Calculated properties

Task: estimate the rMS-RPBEl result for neutral Vac_Se (site 1 of 3) in monoclinic Pt4 S2 Se3 Te3 in Pm (24-atom cell, from the pure elements) (remark: doubtful: it includes the strain energy of another functional's geometry).
Answer: defect formation enthalpy ΔH_f 1.32 eV

Task: estimate the PET-OMat-S (machine-learned potential) result for hexagonal Co3 Rh2 in P-6m2.
Answer: stiffness matrix element C44 82.36 GPa and ν_H 0.284

Q: What does hybrid DFT (HSE06) give for Pd8TeS in P-4?
A: The calculated band-gap energy is 0.00 eV.

Q: What does r²SCAN+D3(BJ)-ATM give for orthorhombic lanthanum titanium trioxide?
A: The formation enthalpy is -3.56 eV/atom.

Task: estimate the hybrid DFT (HSE06) result for the (100) surface of HfNbAu in P4/nmm (8.5 Å film) (remark: doubtful: it includes the strain energy of another functional's geometry).
Answer: surface energy per unit area 2.14 J/m2

Q: What does PBEsol+DMFT give for the (001) surface of HfNbAg in P4/nmm (9.6 Å film)?
A: The largest lasting magnetic moment of any d shell in the paramagnetic regime is 0.654 Bohr magnetons, the maximum instantaneous local moment of a d shell is 1.958 Bohr magnetons and the effective mass enhancement is 1.352.

Q: What does r²SCAN+SOC give for the (10-10) surface of MgSc2Hf in R-3m (4.6 Å film)?
A: The near-Fermi-level density of states (DOS, window half-width ≈ 0.2 eV) is 1.628 states/eV per atom.

Task: estimate the PBEsol+U result for a neutral K interstitial in KFeMo2O8 in P-3m1 (36-atom cell).
Answer: total magnetic moment per cell 14 Bohr magnetons and largest atomic spin magnetic moment 4.248 Bohr magnetons